{"compound": "am-InGaZnO4", "system": "Zn atom (bonded to 4 O; 3.46 Å from the defect) at an O vacancy holding one H (charge -1; as H on metal; the missing O was bonded to 2 In, 1 Ga and 1 Zn; nearest metals In at 2.1 Å, Ga at 2.1 Å, Zn at 2.2 Å, In at 2.3 Å and Zn at 3.3 Å)", "method": "r2SCAN", "remark": "not checked against measurements; a learned potential made the glass; it may ionize in a larger cell; metals trap two of the electrons, and in HSE06 such forms are almost never as stable as charge +1; without the cell's charged background, about 0.2 eV higher per unit of positive charge; with the core hole its sign may differ", "Zn 1s binding energy shift in the initial-state approximation, relative to the Zn mean in the pristine film [eV]": 0.09, "initial-state zinc 1s core-electron binding energy minus that of the same atom without the defect [eV]": 0.01}